Computed values

an adlayer of Cp on Co/Si-terminated CoSi2(110) (1.21 nm² cell) was studied in RPBE//rev-vdW-DF2 (remark: not checked against measurements; a forced packing, past saturation), where its integral formation energy per adsorbate at 4.9 nm⁻², CH<sub>4</sub>(g)/H<sub>2</sub>(g) references equals 8.14 eV.

BH on Ru(0001) (cell cross-section 1.02 nm^2) was studied in optB88-vdW//rev-vdW-DF2, where its integral formation energy per adsorbate at 1.0 nm⁻², BH<sub>3</sub>(g)/H<sub>2</sub>(g) references equals -1.60 eV, its integral formation energy per adsorbate at 5.9 nm⁻², BH<sub>3</sub>(g)/H<sub>2</sub>(g) references equals -1.90 eV, its integral formation energy per adsorbate at 11.8 nm⁻², BH<sub>3</sub>(g)/H<sub>2</sub>(g) references equals -1.76 eV, its integral formation energy per adsorbate at 15.7 nm⁻², BH<sub>3</sub>(g)/H<sub>2</sub>(g) references equals -1.68 eV, its integral formation energy per adsorbate at 16.7 nm⁻², BH<sub>3</sub>(g)/H<sub>2</sub>(g) references equals -1.64 eV and its integral formation energy per adsorbate at 17.7 nm⁻², BH<sub>3</sub>(g)/H<sub>2</sub>(g) references equals -1.61 eV.

Within rev-vdW-DF2, an adlayer of atomic H on Si-terminated C54-TiSi2(111) (1.36 nm² cell) (remark: not checked against measurements; the surface itself rearranges; lies above a mixture of thinner and denser layers in rev-vdW-DF2) is found to have an E<sub>f</sub> per adsorbate at 6.6 nm⁻² (average, referenced to H<sub>2</sub>(g)) of -0.19 eV, an E<sub>f</sub> per adsorbate at 8.8 nm⁻² (average, referenced to H<sub>2</sub>(g)) of -0.16 eV and an E<sub>f</sub> per adsorbate at 11.0 nm⁻² (average, referenced to H<sub>2</sub>(g)) of -0.14 eV.

a layer of (CH<sub>3</sub>)<sub>3</sub>CN adsorbed on the silicon-terminated (10-11) face of hexagonal-phase MoSi<sub>2</sub> (cell cross-section 1.78 nm^2) was studied in r²SCAN+rVV10//rev-vdW-DF2 (remark: not checked against measurements; the surface itself rearranges), where its coverage-dependent average formation energy per adsorbate, θ = 5.6 nm⁻², relative to CH<sub>4</sub>, NH<sub>3</sub> and H<sub>2</sub> in the gas phase equals 4.01 eV.

Within optB88-vdW//rev-vdW-DF2, an adlayer of acac on Mo(321) (1.11 nm² cell, acac: acetylacetonate) (remark: not checked against measurements; at best metastable in rev-vdW-DF2; a forced packing, past saturation) is found to have a coverage-dependent average formation energy per adsorbate, θ = 5.4 nm⁻², relative to CH<sub>4</sub>, H<sub>2</sub>O and H<sub>2</sub> in the gas phase of 3.84 eV.

an adlayer of atomic I on Ni/Si-terminated NiSi(111) (1.16 nm² cell) was studied in r²SCAN+rVV10//rev-vdW-DF2 (remark: not checked against measurements), where its E<sub>f</sub> per adsorbate at 0.9 nm⁻² (average, referenced to I2(g)) equals -1.87 eV, its E<sub>f</sub> per adsorbate at 1.7 nm⁻² (average, referenced to I2(g)) equals -1.88 eV, its E<sub>f</sub> per adsorbate at 2.6 nm⁻² (average, referenced to I2(g)) equals -1.88 eV, its E<sub>f</sub> per adsorbate at 3.5 nm⁻² (average, referenced to I2(g)) equals -1.73 eV, its E<sub>f</sub> per adsorbate at 4.3 nm⁻² (average, referenced to I2(g)) equals -1.65 eV and its E<sub>f</sub> per adsorbate at 5.2 nm⁻² (average, referenced to I2(g)) equals -1.58 eV.

CH-covered Si-terminated PtSi(011) (cell axes b < a < c) (cell cross-section 1.58 nm^2) was studied in r²SCAN+rVV10//rev-vdW-DF2 (remark: not checked against measurements; the surface itself rearranges; lies above a mixture of thinner and denser layers in rev-vdW-DF2), where its integral formation energy per adsorbate at 8.9 nm⁻², CH<sub>4</sub>(g)/H<sub>2</sub>(g) references equals 2.04 eV.

Within rev-vdW-DF2, CN adlayer on the Ru/Si-terminated RuSi(110) surface (CsCl structure) (cell cross-section 0.97 nm^2) (remark: not checked against measurements; the surface itself rearranges) is found to have a coverage-dependent average formation energy per adsorbate, θ = 8.2 nm⁻², relative to CH<sub>4</sub>, NH<sub>3</sub> and H<sub>2</sub> in the gas phase of 2.81 eV.